Simulation summary

GGA-PBE predicts that a 2D sheet of BiSb3Te6 has an ionization potential (IP) of 5.03 eV.